Computed values

The reaction HfCl4 → HfCl3* + Cl* on aminated monoclinic HfO₂(001) with 3.8 × 10¹⁴ cm⁻² bridging NH₂ and 3.8 × 10¹⁴ cm⁻² bridging OH (cell footprint 1.06 nm²) was studied in r2SCAN+rVV10 (remark: the slab has a lower form), where its final-state (FS) bond length of the new Hf–N bond equals 2.09 Å and its final-state (FS) bond length of the new Cl–Hf bond equals 2.62 Å.